Si(111) with every top Si atom bearing a single F, etch step (*Si)3Si• + CH3F(g) → (*Si)3SiF + CH3(g) (the dangling bond taking F from CH3F), 1.15 nm² cell | r2SCAN+rVV10 | zero-point correction to the adsorption energy before reaction: 0.03 eV | zero-point correction to the reaction energy (from the separated reactants to the separated products): -0.18 eV
α-cristobalite SiO2(101) with a single-silanol density of 4.9 × 10^14 cm⁻², etch step (*NH)3SiF + H(g) → (*NH)2SiHF + *NH• (H• breaking the Si-N back bond, from the Si side; NH in place of three of the site's O neighbours), 1.63 nm² cell | r2SCAN+rVV10 | zero-point correction to the adsorption energy before reaction: 0.03 eV